Calculated properties

| crystal | system | functional | remark | result |
|---|---|---|---|---|
| uncovered (110) face of molybdenum | surface Mo atom (bonded to 10 Mo, and to F of the adsorbate; level with the adsorbate-free surface's top heavy atom; one of 5 alike) beside reacted SF4 (split into S (on Mo) and 4 × F (on Mo)), areal coverage of 0.89 per square nanometer | r2SCAN+rVV10 | other products may be lower | shortest Mo-Mo bond distance 2.54 Å; longest Mo-Mo bond distance 3.16 Å; bond length between surface Mo and adsorbate F 2.11 Å |
| amorphous In-Ga-Zn oxide (In:Ga:Zn = 2:1:2) | Zn atom (bonded to 4 O; 2.88 Å from the defect) at an O vacancy (charge 0; the missing O was bonded to 2 In and 2 Ga; nearest metals In at 1.9 Å, Ga at 2.1 Å, Ga at 2.2 Å, In at 2.4 Å and Zn at 2.9 Å) | r2SCAN | not checked against measurements; a learned potential made the glass; it may ionize in a larger cell; with the core hole its sign may differ | initial-state Zn 1s core-level binding energy shift relative to the Zn average in the defect-free film 0.45 eV; Zn 1s BE shift (initial state only, same atom, defective minus pristine) 0.09 eV |